DFT results

At the PBEsol ΔSCF on r2SCAN+rVV10 geometries level, an Al atom (in CH3Al; bonded to C, and to 3 Ge of the surface) of the adsorbed product of the step AlMe2* → AlMe* + Me* (earlier: AlMe3 monomer dissociates at its bond to Me) on bare Ge(100) in the p(2×2) buckled-dimer reconstruction (0.78 nm⁻² coverage) (remark: its lab check passed, but had no case like this; its calibration, in a metal, may not carry over; the product may have lower forms) shows a binding energy Eb of the aluminum 2p3/2 level with respect to the vacuum level of the surface without adsorbates (calibrated to one measured line) of 77.76 eV.

At the RPBE//r2SCAN+rVV10 level, the ligand transfer F* + TiCl4 → Cl* + TiFCl3, which hands Cl to a top Zr atom (originally bonded to 5 F and 3 O; already with 2 Cl in place of as many F) on surface-fluorinated monoclinic ZrO₂(1̄11) (F coverage: 18.0 atoms/nm²) (surface unit cell of 1.33 nm²) (remark: r2SCAN+rVV10 missed its lab check on barriers; a lower path may exist; other bonds change too; the saddle covers only part of the step; the starting surface has a lower form; the surface is metastable, as it has a lower form) shows an ETS − E_separated reactants of 1.38 eV.